{"compound": "InGaZnO4 in a low-density amorphous state at 5.24 g/cm³", "system": "In atom (bonded to 6 O; 2.82 Å from the defect) at interstitial H (charge -1; as a hydroxyl; nearest metals In at 2.5 Å, In at 2.7 Å, Zn at 2.8 Å, In at 2.8 Å and In at 3.1 Å)", "method": "LAK on r2SCAN geometries", "remark": "such values missed their lab check, which had only other elements; a learned potential made the glass; metals trap two of the electrons, and in HSE06 such forms are almost never as stable as charge +1; includes a lasting rearrangement of the glass", "¹¹⁵In C_Q [MHz]": -216}